Ru(C$_2$H$_5$)(CO)/Ru(0001) | rev-vdW-DF2 (remark: some starts fell apart, so it may be short-lived) | Bader charge on the adsorbate (net) -0.38 e | ΔWF on adsorption, 1.02 nm² per adsorbate -0.85 eV | upper end of the adsorbate's harmonic vibrational spectrum 3073 cm^-1
H$_3$PO$_4$-assisted Si-Ge hydrolysis step in aqueous etching of SiGe (modeled by the SiH$_2$(GeH$_3$)-GeH$_3$ cluster), 3 additional explicit waters, etchant concentration 1 mol/L, direct mechanism with no adduct formation, alternative to the lowest-energy path located | PBE0-D3(BJ)/SMD//B3LYP-D4 (remark: this method missed its lab check; ωB97M-V's barriers for Ge and SiGe are far above those from measured etch rates) | Gibbs free energy barrier at 25 °C (largest rise from the reactants or any preceding minimum) 128.6 kJ/mol
4H-SiC, carbon-on-silicon antisite next to carbon-site chlorine, 4H polytype, charge +1, Cs symmetry, atom: the defect's C, with 3 C as neighbours | RPBE at r2SCAN's lattice | ω$_E$ (stiffest axis, all other atoms clamped) 769 cm^-1
the reaction Mo((CH3)3CN)2(N(CH3)2)2* → Mo(CH3C(CH2)(CH3)N)((CH3)3CN)(N(CH3)2)2* + H* on Mo(321) precovered with 5.4 Al per nm², 1.67 nm² cell | RPBE//rev-vdW-DF2 | E$_{TS}$ relative to the gas-phase reactant 1.60 eV
bare CoSi2(111), ending in a Si-Co-Si trilayer, C atom (bonded to H and 2 C, and to Si and Co of the surface) of intact adsorbed MgCp2, coverage 0.91 per nm² | r2SCAN ΔSCF on r2SCAN+rVV10 geometries (remark: its lab check passed, but had no case like this; partly dissociated, with a bond stretched by over 18%) | C 1s XPS peak position on a Fermi-referenced binding-energy scale calibrated with one measured line 284.54 eV
cyclo[CH(CH$_2$CH$_3$)CH$_2$CH$_2$CH$_2$CH$_2$] surface species on iridium (211) | rev-vdW-DF2 | change in zero-point energy upon adsorption -0.12 eV | Bader charge on the adsorbate (net) 0.13 e | ΔWF on adsorption, 1.09 nm² per adsorbate -1.02 eV | upper end of the adsorbate's harmonic vibrational spectrum 3028 cm^-1
Si(100)(2×1)-H, one H atop each dimer atom, etch step (*Si)2(*SiH)SiH + HF(g) → (*Si)2SiHF + *SiH2 (HF breaking the Si-Si dimer bond), 1.18 nm^2 surface supercell | ωB97M-V//r2SCAN+rVV10 (remark: r2SCAN+rVV10 missed its lab check on barriers) | E(TS) − E(adsorbed state) 1.71 eV | transition-state energy relative to the separated reactants 1.50 eV | reverse barrier 2.79 eV | maximum energy climb along the reaction path, from any state to a later one 1.71 eV
non-crystalline HfO$_2$ with 6.7 surface OH groups per square nanometer, reaction O-H* + Ru(EtCp)2 → O-Ru(EtCp)* + EtCpH (Ru(EtCp)2 = bis(ethylcyclopentadienyl)ruthenium) at a full inhibitor layer of ethanol (bound by EtOH + OH* → C2H5O* + H2O; 5.9 per nm²), less one molecule per cell,, 1.19 nm² surface unit cell, gas-phase pressure of 10 Pa | transition-state theory on r2SCAN+rVV10 (remark: not checked against measurements; an unconfirmed saddle; one patch of a glass that a learned potential made; with estimated vibrations) | Arrhenius activation energy of the reaction from the adsorbed state at 250 °C 2.68 eV | log10 of the prefactor of the reaction from the adsorbed state in s⁻¹ at 250 °C 12.5 | log10 k$_{fwd}$ (k$_{fwd}$ in s⁻¹, adsorbed reactant) at 250 °C -13.4 | base-10 logarithm of the reverse rate coefficient in s⁻¹ at 250 °C 13.0 | log10 of the reaction probability at 250 °C -25.1
low-density amorphous InGaZnO$_4$ (5.24 g/cm³), O vacancy (charge +1; the missing O was bonded to 2 Ga and 1 Zn; nearest metals Ga at 1.8 Å, Zn at 2.1 Å, Ga at 2.7 Å, Zn at 3.1 Å and Zn at 3.6 Å) | HSE06 (remark: not checked against measurements; a learned potential made the glass) | relative energy E$_{rel}$ (zero at the mean of the two neighboring charge states, positive for a never-stable form) 0.66 eV
the gas-phase dissociation RhOCl⁻ → RhCl + O⁻ | ωB97M-V//ωB97X-D3(BJ) (remark: not checked against measurements; unsure, as CCSD(T) disagrees) | dissociation energy at 0 K 5.10 eV
the reaction H2O* + O* → 2 OH* on Al-terminated Al3Ti(110) | optB88-vdW//rev-vdW-DF2 (remark: the same calculation in rev-vdW-DF2 missed its lab check) | E$_{TS}$ − E$_{IS}$, with the reactants adsorbed separately as the initial state 0.17 eV
gas-phase reaction Rh(allyl)(C2H4)2 + H2 → RhH(C2H4)2 + propene | PBE0-D3(BJ) (remark: not checked against measurements) | enthalpy of reaction at 298 K 63.8 kJ/mol | entropy change of the reaction at 298 K and 1 bar 74 J/(mol K)
a regular As-As bond with added 2 H near the interface of Al2O3 on As-terminated In0.5Ga0.5As(001), 1.2 Å into the In0.5Ga0.5As from interface 1, the upper As-terminated (001) face of In0.5Ga0.5As against Al2O3 | HSE06 (remark: one site in one model; shallow levels aren't counted; includes a wider rearrangement of the stack) | q(E$_F$ = E$_{VBM}$), In$_{0.5}$Ga$_{0.5}$As 2 e | charge state with the lowest formation energy for E$_F$ at the CBM of In$_{0.5}$Ga$_{0.5}$As 0.00 e
β-Si$_3$N$_4$(0001) functionalized with 6.0 NH$_2$ and 6.0 NH per square nanometer, reaction N-SiH2Cl* + NH2 → N-SiHCl* + NH3 (hydrogen abstraction by a radical; following N-H* + SiH2Cl2 → N-SiH2Cl* + HCl; the grafted Si is bonded to one NH of the surface), slab area 1.50 nm² per cell | r2SCAN+rVV10 | highest occupied level of the slab relative to the vacuum level after the reaction and removal of any gaseous product -4.77 eV | E$_{LUMO}$ of the reacted slab vs. vacuum (any gas-phase product removed) -2.66 eV | net change over the step in the simulation cell's out-of-plane dipole (positive outwards, initial surface to final surface, any gas-phase product removed) -0.05 e Å
dissociative attachment process e + WO(NH$_2$) → O⁻ + W(NH$_2$) in the gas phase | r2SCAN-D4//ωB97X-D3(BJ) (remark: not checked against measurements; a ground state's spin is unsure) | thermodynamic threshold energy at 0 K 6.38 eV
perovskite LaAlO3, (001) film at -3% biaxial strain, space group I4/mcm, pseudocubic axes a ≤ b | PBEsol on r2SCAN+rVV10 geometries (remark: not checked against measurements) | mean Z*$_{aa}$(O) -2.42 e | mean Born charge of oxygen in the b direction -2.42 e | mean Born effective charge Z*$_{cc}$ of O -2.53 e
Ni$_5$Al$_3$ [Cmmm, orthorhombic], aluminum-on-nickel antisite, mult. 4, site sym. 2mm, cell with a < b | RPBE + dilute-defect thermodynamics (remark: not checked against measurements) | apparent defect formation energy at 300 °C, stoichiometric composition 1.40 eV | effective formation energy at 300 °C with 0.2 at.% excess Al 0.98 eV | effective formation energy at 300 °C with 0.2 at.% excess Ni 1.81 eV
elementary step *NH → *H + *N on the Al/Sc-terminated (111) surface of Al$_3$Sc | harmonic transition-state theory on RPBE//rev-vdW-DF2 | lg(k$_{fwd}$/s⁻¹) at 200 °C -4.3 | lg(k$_{fwd}$/s⁻¹) at 300 °C -1.3 | lg(k$_{fwd}$/s⁻¹) at 400 °C 0.9 | log10 of the backward rate constant in site⁻¹ s⁻¹ at 300 °C and unit coverages 2.3
neutral Ru atom interacting with a neutral Re atom in vacuum, lowest electronic state obtained, classical binary collision, repulsive part of the potential only, energy in the centre-of-mass frame | scalar-relativistic PBE0 (remark: not checked against measurements) | cross section for momentum transfer at an energy of 100 eV 4.72 Å² | cross section for momentum transfer at an energy of 300 eV 3.25 Å² | cross section for momentum transfer at an energy of 1000 eV 1.95 Å² | cross section for momentum transfer at an energy of 3000 eV 1.10 Å²
dissociative (e,2e) reaction of gas-phase RuCl3 leading to neutral RuCl2 and the Cl⁺ ion | PBE0-D3(BJ)//ωB97X-D3(BJ) (remark: not checked against measurements) | thermodynamic threshold energy at 0 K 15.41 eV
scission of surface-bound CH$_2$CC(C)CHCHC into surface-bound CH$_2$CCCHCHC and a carbon adatom on the Ni/Si termination of NiSi(111) | harmonic transition-state theory on RPBE//rev-vdW-DF2 (remark: the surface itself rearranges) | log10 of the backward rate constant in site⁻¹ s⁻¹ at 300 °C and unit coverages 2.7
gas-phase electron-impact dissociative ionization e + ReO$_2$(NH$_2$) → ReO$_2$⁺ + NH$_2$ + 2e | B2GP-PLYP-D3(BJ)//ωB97X-D3(BJ) (remark: not checked against measurements; a ground state's spin is unsure) | thermodynamic threshold energy at 0 K 13.78 eV
SiO$_2$ (amorphous, dried, strained exposed Si, 1.4 free OH/nm²), reaction HfCl4 → HfCl3* + Cl* at a full inhibitor layer of aniline (bound by aniline → C6H6N* + H*; 1.4 per nm²), less one molecule per cell,, 1.45 nm² surface unit cell, gas-phase pressure of 10 Pa | transition-state theory on HSE06-D3(BJ)//r2SCAN+rVV10 (remark: not checked against measurements; one patch of a glass that a learned potential made; the slab has a lower form; with estimated vibrations) | log10(net TOF / s⁻¹) at 150 °C, without competing reactions 4.2 | log10(net TOF / s⁻¹) at 250 °C, without competing reactions 4.1 | log10(net TOF / s⁻¹) at 350 °C, without competing reactions 4.1
(100)-cut slab of θ-Al$_2$O$_3$ (C2/m) with 6 cationic layers and vacuum on both sides, indexed on a 11.8 × 2.9 × 5.6 Å cell, 2×1 cell, with 2 × (O replaced by 2 F) on each face per 33 Å² cell | one-shot HSE06 on r2SCAN+rVV10 orbitals and geometries (remark: not checked against measurements; the k-mesh can miss a band edge) | electron affinity from the bulk CBM, averaged over both surfaces 3.17 eV
gaseous TiCl2(OMe)2⁺, doublet, cation of: dichlorodimethoxotitanium | ωB97X-D3(BJ) | ∠O–Ti–O 105 deg
the reaction Hf(NH2)(HI)I2* → Hf(NH2)I2* + HI* on Hf/N-terminated HfN(100) | r2SCAN+rVV10//rev-vdW-DF2 (remark: the same calculation in rev-vdW-DF2 missed its lab check; the program warned about an electronic state; freeing the products takes more than this barrier; a reactant or product has no intact minimum) | transition-state energy relative to the adsorbed reactant 0.17 eV
Cl on an outer site of N in free-standing monolayer MoSi2N4 | r2SCAN+rVV10 | stable defect charge q (E$_F$ = midgap) 0.00 e
N DB with three Ga back bonds near the Si$_3$N$_4$/GaN interfaces on the polar faces, 0.8 Å into the GaN from interface 2, the N face, (000-1), of GaN against Si3N4, total charge 0, reaction: N-H + H′2 → N-H′ + HH′ | r2SCAN+rVV10 (remark: one path at one site in one model; an end point may not be fully relaxed; more than one step, with one saddle converged; not checked against measurements) | saddle-point energy measured from the neutral passivated site and a gas-phase H$_2$ molecule at infinite separation 1.03 eV
elementary step AlH$_3$Cl* + TiCl$_3$* → TiHCl$_3$* + AlH$_2$Cl* on the Al-terminated (110) surface of γ-TiAl | optB88-vdW//rev-vdW-DF2 (remark: the same calculation in rev-vdW-DF2 missed its lab check; a bond is so stretched that an adsorbate may be little more than its pieces) | E$_{TS}$ − E$_{IS}$, with the reactants adsorbed separately as the initial state 0.12 eV
a free-standing (011) film of 8 cation layers cut from polar orthorhombic (Pca21) ZrO2, polar axis c, with 1 × (O²⁻ added on the positive face and O²⁻ taken off on the negative face) per 38 Å² cell | r2SCAN+rVV10 (remark: not checked against measurements; it may have no barrier to the lower form; only metastable) | effective coordination number in cation layer 7, counted from the positively polarized surface 6.2 | effective coordination number in cation layer 8, counted from the positively polarized surface 4.8
amorphous indium gallium zinc oxide with an atomic ratio of In:Ga:Zn = 2:1:3, In atom (bonded to 5 O; 3.92 Å from the defect) at an O vacancy (charge 0; the missing O was bonded to 1 In, 2 Ga and 1 Zn; nearest metals Ga at 1.5 Å, In at 1.9 Å, Zn at 2.0 Å, Ga at 2.4 Å and In at 3.2 Å) | LAK on r2SCAN geometries (remark: such values missed their lab check, which had only other elements; a learned potential made the glass) | indium-115 quadrupolar coupling C_Q 294 MHz
polar orthorhombic ZrO$_2$ whose cation sites are 12.5% La and 6.25% Ce, with 3.12% of the O sites vacant to compensate, zero stress, single Zr$_{26}$La$_4$Ce$_2$O$_{62}$ SQS, single domain, axis 1 ∥ long axis, axis 3 ∥ P (fluorite reference) | LDA (remark: not checked against measurements; the polar phase is strongly distorted) | 33 component of the piezoelectric stress tensor e -0.66 C/m2 | 31 component of the piezoelectric stress tensor e 0.55 C/m2 | 32 component of the piezoelectric stress tensor e -0.07 C/m2 | 15 component of the piezoelectric stress tensor e 0.33 C/m2 | 24 component of the piezoelectric stress tensor e 0.76 C/m2